At the HISS level, O on N's site with added H near the interface of Si3N4 on the polar faces of GaN (at a depth of 3.9 Å in GaN, measured from interface 1 between its Ga face (0001) and Si3N4) (remark: one site in one model; shallow levels aren't counted) shows an energetically favoured charge state with EF at the top of the GaN valence band of 2 e and a lowest-energy charge state with the Fermi level at the GaN CBM of 0.00 e.